Calculations on a 2D sheet of Pd2Pt2SSe4Te3 with MS2 (remark: doubtful: it includes the strain energy of another functional's geometry) yield an energy of mixing from PtPdSe2S2 and PtPdSe2Te2 as such sheets of 6.050 meV/atom.